Calculated properties

Q: What does HSE06@PBE give for Pt3Rb2S4 (space group Fmmm)?
A: The calculated band gap is 2.39 eV.

Q: What does HISS give for Sc2MgO (space group R-3m)?
A: The calculated band gap is 0.00 eV.

Task: estimate the HSE06 result for AgCuPd3Sb (space group Pmma) (2 + 2 superlattice).
Answer: calculated band gap 0.00 eV

Task: estimate the B3LYP result for RbKH2S2O6 (space group P1) (1 + 1 superlattice).
Answer: calculated band gap 6.77 eV

Q: What does r2SCAN+D4 give for Zn4Ga2MgAl (space group C2/m) (1 + 1 superlattice)?
A: The calculated band gap is 0.00 eV.

Task: estimate the DD-r2SCANH result for Si4N4SO (space group Cm).
Answer: calculated band gap 7.11 eV

Q: What does PBEsol+SOC give for Ga2Pt2Y (space group P4/nmm)?
A: The calculated band gap is 0.00 eV.

Q: What does HSE12s give for a sheet of Mn2SSe2 (two layers, turned 180°, Se over S)?
A: The calculated band gap is 0.00 eV.

Task: estimate the HSE06 result for CuCaSb (space group F-43m).
Answer: calculated band gap 0.30 eV

Task: estimate the PBEsol+SOC result for DyKO2 (space group R-3m).
Answer: calculated band gap 0.00 eV

Q: What does SCAN0 give for ZrCl2Br2 (space group P2/c)?
A: The calculated band gap is 5.18 eV.

Q: What does HSEsol give for Nb2InScO8 (space group P2_1) (2 + 2 superlattice)?
A: The calculated band gap is 3.92 eV.

Q: What does LDA+SOC give for PtPdB (space group Pmn2_1) (1 + 1 superlattice)?
A: The calculated band gap is 0.00 eV.

Q: What does HISS+SOC give for Ti4WRu3 (space group P4/mmm)?
A: The calculated band gap is 0.00 eV.

Task: estimate the HSE06 result for Mg2HgAs2 (space group P3m1).
Answer: calculated band gap 0.45 eV

Task: estimate the SOGGA11 result for Cu2Zn2Ge (space group P-3m1).
Answer: calculated band gap 0.00 eV